r²SCAN predicts that the (011) surface plane of orthorhombic dysprosium tantalum nitride (DyTaN2) (Pnma) has a work function of 2.5 eV.
r2SCANh predicts that orthorhombic gallium thorium nitride (GaTh3N5) (Pnma) (nonmagnetic calculation) has a volume of 15 Å³ per atom.
r²SCAN gives monoclinic As4Ga4SZn (Cm) a density of 5.06 g/cm³, an energy above competing phases of 35 meV/atom and a cohesive energy of 3.25 eV/atom.
r²SCAN predicts that NbV4B6 (Cmmm) has a mean ε2 of the transitions between bands from 800 to 2500 nm of 40.1, a mean absorption of a small sphere in water from 700 to 1350 nm of 4.8 μm² per μm³ and a mean absorption of a small sphere in water from 400 to 700 nm of 13.2 μm² per μm³.
r²SCAN gives SiPN3 (Cc) a density of 3.00 g/cm³, an energy above competing phases of 8 meV/atom and a cohesive energy of 5.29 eV/atom.
r2SCANh gives rhombohedral ordered Sn0.75Ge0.25S (R3) a volume of 25 Å³ per atom.
r2SCAN's bands fitted to HSE06's (with spin-orbit coupling) gives monoclinic ordered SnTe0.5Se0.5 (P21/c) (temperature: 600, bands: hse06, carriers: electrons, doping: 19) a band gap of the bands used, in HSE06 with spin-orbit coupling of 0.77 eV.
QSGW with the vertex gives hexagonal yttrium oxysulfide a band gap by QSGW with the vertex of 4.93 eV and a least direct gap by QSGW with the vertex of 5.11 eV. In experiments on it, the band gap is 4.7 eV.